First-principles data

compound  space group  system  theory  result  lab value
periclase (magnesia)  -  -  r²SCAN+U  mass density 3.60 g/cm3  density 3.6 g/cm³ (periclase, 298 K)
yttrium cobalt titanium nitride (Y2CoTi2N5)  P-1  -  r2SCAN  mass density 5.92 g/cm3; energy relative to competing phases 54 meV/atom; crystal binding energy relative to isolated atoms 6.17 eV/atom; density of states at the Fermi level 0.11 per eV per atom  -
Ti5O7  C2/m  -  r2SCAN  mass density 4.80 g/cm3; energy relative to competing phases 26 meV/atom; crystal binding energy relative to isolated atoms 6.67 eV/atom; density of states at the Fermi level 0.43 per eV per atom  -
platinum phosphide (Pt3P4)  P21/c  nonmagnetic calculation  r²SCAN+rVV10  mass density 10.65 g/cm3; crystal binding energy relative to isolated atoms 5.29 eV/atom; density of states at the Fermi level 0.198 per eV per atom  -
FeHgSn2  P1  -  r2SCAN  mass density 7.49 g/cm3; energy relative to competing phases 46 meV/atom; crystal binding energy relative to isolated atoms 2.87 eV/atom  -
V4MnNiIrSn  P4/mmm  nonmagnetic calculation  r2SCAN  mass density 9.49 g/cm3; crystal binding energy relative to isolated atoms 4.72 eV/atom; density of states at the Fermi level 1.237 per eV per atom  -
Ba5CuC2O2  P2/m  -  r2SCAN  mass density 5.23 g/cm3; energy relative to competing phases 446 meV/atom; crystal binding energy relative to isolated atoms 4.21 eV/atom; density of states at the Fermi level 0.07 per eV per atom  -
strontium lanthanum copper oxide (SrLa2CuO5)  C2/m  -  r2SCAN  mass density 6.26 g/cm3; energy relative to competing phases 11 meV/atom; crystal binding energy relative to isolated atoms 5.99 eV/atom  -
vanadium tungsten nitride (VWN3)  P3m1  -  r2SCAN  mass density 10.06 g/cm3; energy relative to competing phases 140 meV/atom; crystal binding energy relative to isolated atoms 6.09 eV/atom; density of states at the Fermi level 0.05 per eV per atom  -
Ni-Au compound Ni2Au  P6/mmm  -  r2SCAN  mass density 13.31 g/cm3; energy relative to competing phases 186 meV/atom; crystal binding energy relative to isolated atoms 4.06 eV/atom; density of states at the Fermi level 0.95 per eV per atom  -
Ag2GaBO4  P-1  -  r2SCAN  mass density 6.31 g/cm3; energy relative to competing phases 39 meV/atom; crystal binding energy relative to isolated atoms 4.78 eV/atom  -
indium osmium technetium oxide (In4Os3TcO14)  R-3m  -  r2SCAN  mass density 8.85 g/cm3; energy relative to competing phases 44 meV/atom; crystal binding energy relative to isolated atoms 5.09 eV/atom  -
Mg-Ta-Mn compound MgTa2Mn  P4/nmm  -  r2SCAN  mass density 10.54 g/cm3; energy relative to competing phases 49 meV/atom; crystal binding energy relative to isolated atoms 5.23 eV/atom; density of states at the Fermi level 0.44 per eV per atom  -
scandium orthoaluminate  R3c  -  r2SCAN  mass density 4.08 g/cm3; energy relative to competing phases 55 meV/atom; crystal binding energy relative to isolated atoms 6.76 eV/atom  ScAlO3 (perovskite, Pnma): density 4.28 g/cm³
YScAl2O3N2  Cmcm  -  r2SCAN  mass density 4.77 g/cm3; energy relative to competing phases 200 meV/atom; crystal binding energy relative to isolated atoms 6.39 eV/atom  -
calcium iridium antimonide (CaIrSb)  Pnma  -  r2SCAN  mass density 9.12 g/cm3; energy relative to competing phases 27 meV/atom; crystal binding energy relative to isolated atoms 4.67 eV/atom; density of states at the Fermi level 0.37 per eV per atom  -
Ta-Ru compound TaRu7  P-6m2  -  r2SCAN  mass density 13.16 g/cm3; energy relative to competing phases 39 meV/atom; crystal binding energy relative to isolated atoms 6.60 eV/atom; density of states at the Fermi level 1.02 per eV per atom  -
strontium gallium sulfide  Ama2  -  r2SCAN  mass density 3.54 g/cm3; crystal binding energy relative to isolated atoms 4.12 eV/atom  -
tantalum silicide (TaSi)  Pnma  nonmagnetic calculation  r2SCAN  mass density 11.38 g/cm3; crystal binding energy relative to isolated atoms 6.74 eV/atom; density of states at the Fermi level 0.365 per eV per atom  -
CuCoScF7  P-1  -  r²SCAN+U  mass density 4.14 g/cm3; energy relative to competing phases 49 meV/atom  -
Ge2WSe7  C2/m  -  r²SCAN+rVV10  mass density 6.02 g/cm3; energy relative to competing phases 176 meV/atom; crystal binding energy relative to isolated atoms 3.73 eV/atom  -
BiNb2O7  P21/c  -  r²SCAN+rVV10  mass density 6.26 g/cm3; energy relative to competing phases 39 meV/atom; crystal binding energy relative to isolated atoms 6.01 eV/atom  -
CuAsTe  Pnma  -  HSE06  mass density 5.88 g/cm3; energy relative to competing phases -3 meV/atom  -
strontium copper oxide (SrCu3O4)  Cmmm  -  r²SCAN+U  mass density 5.34 g/cm3; energy relative to competing phases 24 meV/atom  -
GeTaN3  Cc  -  r2SCAN  mass density 6.04 g/cm3; crystal binding energy relative to isolated atoms 5.75 eV/atom  -
strontium oxide (Sr4O3)  Cmmm  -  r2SCAN  mass density 4.50 g/cm3; energy relative to competing phases 128 meV/atom; crystal binding energy relative to isolated atoms 4.67 eV/atom  -
dysprosium nickel platinum oxide (DyNiPtO4)  P4/mmm  -  r²SCAN+U  mass density 8.95 g/cm3; energy relative to competing phases 372 meV/atom; density of states at the Fermi level 0.41 per eV per atom  -
bismuth cobalt manganese oxide (BiCoMn2O6)  P21/c  -  r²SCAN+U+rVV10  mass density 7.20 g/cm3; energy relative to competing phases 36 meV/atom; density of states at the Fermi level 0.03 per eV per atom  -
FeZrO2(O2)  Pc  -  r²SCAN+U  mass density 5.30 g/cm3; energy relative to competing phases 378 meV/atom  -
Sc6SbO12  R-3  -  r2SCAN  mass density 4.47 g/cm3; energy relative to competing phases 52 meV/atom; crystal binding energy relative to isolated atoms 6.48 eV/atom; density of states at the Fermi level 0.41 per eV per atom  -
HfZnP  P21/m  -  r²SCAN+rVV10  mass density 9.00 g/cm3; energy relative to competing phases 90 meV/atom; crystal binding energy relative to isolated atoms 4.85 eV/atom; density of states at the Fermi level 0.30 per eV per atom  -
Sr2YPSe6  P-1  -  r2SCAN  mass density 4.59 g/cm3; energy relative to competing phases 123 meV/atom; crystal binding energy relative to isolated atoms 4.11 eV/atom  -